CuGa4La5 in P4/mmm, tetragonal by r2SCAN => La 5d electron count per atom (filled states) 2.2, band center ε_5d − E_F of occupied La states -1.83 eV, La 4f electron count per atom (filled states) 0.2, band center ε_4f − E_F of occupied La states -1.05 eV, Cu 3d electron count per atom (filled states) 9.7, band center ε_3d − E_F of occupied Cu states -2.87 eV
BrCl3Pt in Cc, monoclinic by r²SCAN+rVV10 => Pt 5d electron count per atom (filled states) 8.1, DOS-weighted average of E − E_VBM over occupied Pt 5d states -4.13 eV, Br 4p electron count per atom (filled states) 5.2, DOS-weighted average of E − E_VBM over occupied Br 4p states -1.41 eV, Cl 3p electron count per atom (filled states) 5.2, DOS-weighted average of E − E_VBM over occupied Cl 3p states -3.11 eV
AgAl12Sc4 in Im-3m, cubic by r2SCAN => Sc 3d electron count per atom (filled states) 2.1, band center ε_3d − E_F of occupied Sc states -2.05 eV, Ag 4d electron count per atom (filled states) 9.7, band center ε_4d − E_F of occupied Ag states -6.92 eV, Al 3p electron count per atom (filled states) 2.3, band center ε_3p − E_F of occupied Al states -3.75 eV
AsCrO6Sn in P42nm, tetragonal by r²SCAN+U => As 4s electron count per atom (filled states) 0.7, DOS-weighted average of E − E_VBM over occupied As 4s states -10.45 eV, As 4p electron count per atom (filled states) 1.2, DOS-weighted average of E − E_VBM over occupied As 4p states -6.38 eV, O 2p electron count per atom (filled states) 5.0, DOS-weighted average of E − E_VBM over occupied O 2p states -3.53 eV
Ca2Rh3Bi in R-3m by r2SCAN => Rh 4d electron count per atom (filled states) 8.6, band center ε_4d − E_F of occupied Rh states -1.98 eV, Bi 6s electron count per atom (filled states) 1.6, band center ε_6s − E_F of occupied Bi states -12.03 eV, Bi 6p electron count per atom (filled states) 3.6, band center ε_6p − E_F of occupied Bi states -3.96 eV
Pt5Ti4Zn in P4/mmm, tetragonal by r2SCAN => Ti 3d electron count per atom (filled states) 2.9, band center ε_3d − E_F of occupied Ti states -2.23 eV, Pt 5d electron count per atom (filled states) 9.0, band center ε_5d − E_F of occupied Pt states -4.10 eV, Zn 3d electron count per atom (filled states) 10, band center ε_3d − E_F of occupied Zn states -7.56 eV
F5RuTl in C2/c, monoclinic by r2SCAN => F 2p electron count per atom (filled states) 5.5, DOS-weighted average of E − E_VBM over occupied F 2p states -4.71 eV
Au3Ba4Ge5 in P-6m2, hexagonal by r2SCAN => Ba 5p electron count per atom (filled states) 6.0, band center ε_5p − E_F of occupied Ba states -13.58 eV, Au 5d electron count per atom (filled states) 9.7, band center ε_5d − E_F of occupied Au states -4.66 eV, Ge 4s electron count per atom (filled states) 1.6, band center ε_4s − E_F of occupied Ge states -8.11 eV